Calculated properties

* amorphous InGaZnO₄ with a low mass density of 5.53 g cm⁻³, O atom (bonded to 2 In and 3 Zn; 3.65 Å from the defect) at interstitial H (charge -1; as H on metal; nearest metals In at 1.8 Å, In at 2.0 Å, In at 3.3 Å, Zn at 3.4 Å and Ga at 3.4 Å): r²SCAN (remark: not checked against measurements; a learned potential made the glass; usually not the lowest form at this charge; without the cell's charged background, about 0.2 eV higher per unit of positive charge; with the core hole its sign may differ) initial-state O 1s core-level binding energy shift relative to the O average in the defect-free film 0.08 eV, initial-state O 1s core-level shift (CLS) from the same atom's binding energy in the pristine structure -0.14 eV